| compound | case | theory | remark | segregation energy from its most stable form, off the lattice sites beside an empty Co site, in bulk CoSi2 (negative if bound) (most stable site) [eV] |
|---|---|---|---|---|
| Ti substituting for Co at the coincidence interface of Si-terminated CoSi₂(111) with Ta-terminated WC-type TaN(0001) | solute coverage 1 atom per 0.86 nm², 7:12 coincidence cell, 10.9° rotation, TaN strained -2.2% and -2.2% | GGA-PBEsol | not checked against measurements; an idealized interface, with no sites tried inside the TaN | -0.62 |